Calculated properties

With r2SCAN, we obtain for the (100) surface of Au$_2$SiTe$_3$ [Cmc2$_1$] an ionization energy of 5.37 eV.